compound & system & theory & remark & result \\
\hline
Si(111) with one F bonded to every outermost Si atom & etch step (*Si)3Si• + PF5(g) → (*Si)3SiF + PF4(g) (the dangling bond taking F from PF5), 1.15 nm² surface cell & transition-state theory on r2SCAN+rVV10 & this method missed its lab check on barriers; semilocal DFT tends to lower or remove radicals' barriers & log10 of the kinetic constant in s⁻¹ for the adsorbed molecule passing over the barrier at 25 °C -1.4; log10 of the kinetic constant in s⁻¹ for the adsorbed molecule passing over the barrier at 250 °C 4.4; log10 of the kinetic constant in s⁻¹ for the adsorbed molecule passing over the barrier at 600 °C 7.5 \\
clean m-HfO2(-111) & reaction SiH3* → SiH2* + H* (further dissociation; following SiH3(NiPr2) → SiH3* + NiPr2*; the grafted Si is bonded to one O of the surface), 1.31 nm² supercell & transition-state theory on rev-vdW-DF2//r2SCAN+rVV10 & not checked against measurements & log₁₀(k/s⁻¹) for barrier crossing at 100 °C 0.9; log₁₀(k/s⁻¹) for barrier crossing at 200 °C 3.2; log₁₀(k/s⁻¹) for barrier crossing at 300 °C 4.7; log₁₀(k/s⁻¹) for barrier crossing at 400 °C 5.8 \\
α-cristobalite SiO2(101) with 4.9 single silanols per nm² & reaction O-In(acac)2* + H2O → O-In(OH)(acac)* + Hacac (co-reactant's ligand exchange; following O-H* + In(acac)3 → O-In(acac)2* + Hacac; the grafted In is bonded to one O and one OH of the surface), 1.63 nm² cell & transition-state theory on r2SCAN+rVV10 & this method missed its lab check on barriers; a higher saddle may lie on the way; a lower path may exist; the products lie above the transition state & base-10 log of the elementary-step rate constant, in s⁻¹, from the adsorbed initial state at 400 °C 5.8 \\
β-Si3N4(0001) with NH2 at 6.0 × 10¹⁴ cm⁻² and NH at 6.0 × 10¹⁴ cm⁻² & reaction N-H* + LaCp3 → N-La(C5H5)2* + CpH (first ligand exchange), 1.50 nm² supercell & transition-state theory on HSE06-D3(BJ)//r2SCAN+rVV10 & r2SCAN+rVV10 missed its lab check on barriers; the products lie above the transition state & base-10 log of the elementary-step rate constant, in s⁻¹, from the adsorbed initial state at 100 °C -6.3; base-10 log of the elementary-step rate constant, in s⁻¹, from the adsorbed initial state at 200 °C -2.0; base-10 log of the elementary-step rate constant, in s⁻¹, from the adsorbed initial state at 300 °C 0.7; base-10 log of the elementary-step rate constant, in s⁻¹, from the adsorbed initial state at 400 °C 2.7 \\
bare α-Al2O3(0001) & reaction SiH4 → SiH3* + H* (dissociative adsorption), 1.37 nm² supercell & transition-state theory on rev-vdW-DF2//r2SCAN+rVV10 & r2SCAN+rVV10 missed its lab check on barriers; other bonds change too & base-10 log of the elementary-step rate constant, in s⁻¹, from the adsorbed initial state at 300 °C 9.0; base-10 log of the elementary-step rate constant, in s⁻¹, from the adsorbed initial state at 400 °C 9.3 \\
clean AlN(0001) 2x2, Al adatom model & reaction AlCl3(g) → AlCl2* + Cl* (dissociative adsorption; AlCl2 goes to the Al adatom and Cl to the Al rest atom) at an adatom and the nearest rest atom (bare Al and bare Al), 1.00 nm² surface cell & transition-state theory on rev-vdW-DF2//r2SCAN+rVV10 & r2SCAN+rVV10 missed its lab check on barriers; a barrierless path may exist; a lower path may exist; one fragment hasn't reached its own site; the saddle may be that of another motion & log10[k(1100 °C)/s⁻¹], starting from the adsorbed state 11.0; log10[k(1350 °C)/s⁻¹], starting from the adsorbed state 11.4; log10[k(1600 °C)/s⁻¹], starting from the adsorbed state 11.6 \\
otherwise bare GaSb(110) & reaction C2H5* → H* + C2H4(g) (β-hydride elimination; the group's β H atom goes to a surface Sb atom that is three or more bonds from its site) at two bonded surface atoms (Ga-C2H5 and bare Sb), 1.58 nm² surface cell & transition-state theory on rev-vdW-DF2//r2SCAN+rVV10 & not checked against measurements; the products lie above the transition state & log10 of the rate constant in s⁻¹ at 400 °C -0.5; log10 of the rate constant in s⁻¹ at 550 °C 1.9; log10 of the rate constant in s⁻¹ at 700 °C 3.6 \\
GaN(0001), 3/4 OH- and 1/4 H2O-terminated at the surface Ga atoms & reaction O-H* + SiH3(NiPr2) → O-SiH3* + HNiPr2 (first ligand exchange), 1.05 nm² surface cell & transition-state theory on rev-vdW-DF2//r2SCAN+rVV10 & r2SCAN+rVV10 missed its lab check on barriers; other bonds change too; the polar slab has an unscreened field & log10(k/s⁻¹) from an intermediate at 100 °C 8.1; log10(k/s⁻¹) from an intermediate at 200 °C 9.0; log10(k/s⁻¹) from an intermediate at 300 °C 9.6; log10(k/s⁻¹) from an intermediate at 400 °C 10.0 \\
adsorbate-free rutile TiO2(110) & reaction NH3 → NH2* + H* (dissociative adsorption), 1.15 nm² surface cell & transition-state theory on rev-vdW-DF2//r2SCAN+rVV10 & r2SCAN+rVV10 missed its lab check on barriers; sensitive to the slab's thickness & log10[k(100 °C)/s⁻¹], starting from the adsorbed state 3.5; log10[k(200 °C)/s⁻¹], starting from the adsorbed state 5.3; log10[k(300 °C)/s⁻¹], starting from the adsorbed state 6.5; log10[k(400 °C)/s⁻¹], starting from the adsorbed state 7.3 \\
Ge(111), with one H on each top Ge atom & etch step (*Ge)SiH2(OH) + HF(g) + H2O(g) → *GeH + H2O(g) + SiH2F(OH)(g) (HF breaking the last Si-Ge back bond, with H2O as the proton's relay), 1.25 nm² cell & transition-state theory on HSE06-D3(BJ)//r2SCAN+rVV10 & r2SCAN+rVV10 missed its lab check on barriers & log base 10 of the per-second reaction rate constant of the adsorbed species at 25 °C -8.2; log base 10 of the per-second reaction rate constant of the adsorbed species at 250 °C -0.4; log base 10 of the per-second reaction rate constant of the adsorbed species at 600 °C 3.7 \\
Si0.5Ge0.5(100)-(2×1) with one F per dimer atom & etch step (*Si)2(*SiF)GeF + HF(g) → (*Si)2GeF2 + *SiHF (HF breaking the Ge-Si dimer bond), one Ge at the site coordinated before the step to F at 1.74 Å and Si at 2.40, 2.41 and 2.46 Å, 1.22 nm² simulation cell & transition-state theory on ωB97M-V//r2SCAN+rVV10 & r2SCAN+rVV10 missed its lab check on barriers; one random arrangement of the alloy & log10 of the kinetic constant in s⁻¹ for the adsorbed molecule passing over the barrier at 25 °C -17.3; log10 of the kinetic constant in s⁻¹ for the adsorbed molecule passing over the barrier at 250 °C -4.4; log10 of the kinetic constant in s⁻¹ for the adsorbed molecule passing over the barrier at 600 °C 2.5 \\
hydroxylated β-Ga2O3(010) with a terminal-OH coverage of 5.8 per nm² and a bridging-OH coverage of 5.8 per nm² & reaction O-Sn(iPr)(NMe2)2* + H2O → O-Sn(iPr)(NMe2)(OH)* + HNMe2 (co-reactant's ligand exchange; following O-H* + Sn(iPr)(NMe2)3 → O-Sn(iPr)(NMe2)2* + HNMe2; the grafted Sn is bonded to one O and two OH of the surface), 1.37 nm² surface cell & transition-state theory on rev-vdW-DF2//r2SCAN+rVV10 & r2SCAN+rVV10 missed its lab check on barriers; a barrierless path may exist; a higher saddle may lie on the way; the barrier may be largely the molecule's release from another site; the products lie above the transition state; the reference surface relaxed to a lower form & log10[k(300 °C)/s⁻¹], starting from the adsorbed state 7.6; log10[k(400 °C)/s⁻¹], starting from the adsorbed state 8.3 \\